| Compound | Symmetry | System | Theory | Remark | Defect formation enthalpy ΔH_f [eV] |
|---|---|---|---|---|---|
| WV4Zr | F-43m | neutral Zr-on-W antisite, 24-atom supercell, elemental reference states | PET-OMAD-S (machine-learned potential) | - | 0.45 |
| ordered YSc1.5Al0.5N3 | C2 | neutral N vacancy (site 1 of 3), 48-atom supercell, elemental reference states | HSE | doubtful: it includes the strain energy of another functional's geometry | 3.28 |